{"compound": "chalcostibite copper antimony disulfide", "space_group": "Pnma", "system": "-1.5% isotropic strain within the (001) plane", "lab value": "unstrained CuSbS2 (Pnma): smallest direct gap 1.6 eV (300 K, optical absorption)", "method": "r2SCAN0", "theoretical smallest direct gap [eV]": 2.535}